HSE06 gives Cd15MnO16 (Im-3m) a volume of 13 Å³ per atom.